Q: What does r2SCAN give for the silver manganese indium sulfide Ag₂MnInS₄ (I-4)?
A: The nearest neighbours (Mn–S) is 2.34 Å, the nearest neighbours (In–S) is 2.48 Å and the nearest neighbours (Ag–S) is 2.52 Å.

Q: What does r2SCAN give for intermetallic Nb₂VPd (P4/mmm)?
A: The electrons per atom (filled shells, Nb 4d) is 4.2, the band centre from the Fermi level (filled shells, Nb 4d) is -2.26 eV, the electrons per atom (filled shells, V 3d) is 3.9, the band centre from the Fermi level (filled shells, V 3d) is -1.52 eV, the electrons per atom (filled shells, Pd 4d) is 9.2 and the band centre from the Fermi level (filled shells, Pd 4d) is -3.98 eV.

Q: What does r2SCAN give for intermetallic Hf₂MoCo₃ (P6₃/mmc)?
A: The formation energy is -0.19 eV per atom.

Task: estimate the r2SCAN shifted to the HSE06 gap result for Na3HoSc2Se6 (C2/m).
Answer: refractive index at long wavelengths 2.43, electronic permittivity 5.91, refractive index at 589 nm 2.63, birefringence at long wavelengths 0.175, birefringence at 589 nm 0.259 and onset of direct absorption at 1 per μm 3.10 eV

Task: estimate the r2SCAN result for the potassium barium iridium oxide KBa₃IrO₆ (R-3c).
Answer: volume 16.9 Å³ per atom

Q: What does r2SCAN give for Sr6Zn5Al (Cmmm)?
A: The bulk modulus is 28 GPa.

Task: estimate the r2SCAN result for Sr2InAl3 (Cm).
Answer: resistivity times mean free path along worst axis 75.1 ×10⁻¹⁶ Ω m²

Task: estimate the r2SCAN result for intermetallic Zr₄VGa₃ (I4/mcm).
Answer: field gradient Vzz (Zr) -3.19 ×10²¹ V/m², field gradient's asymmetry (Zr) 0.95, quadrupole coupling size (Zr) 13.6 MHz, highest NQR line (Zr) 3.62 MHz, field gradient Vzz (V) -4.25 ×10²¹ V/m² and field gradient's asymmetry (V) 0.09